DFT results

Crystal & Space group & Method & Remark & Energy of mixing ΔE$_{mix}$ (reference states: ScInN$_2$ and ScGaN$_2$, both in space group C2) [meV/atom] \\
\hline
Ga$_2$InN$_6$Sc$_3$ & C2 & DFT (r2SCAN) & doubtful: it includes the strain energy of another functional's geometry & 15.89 \\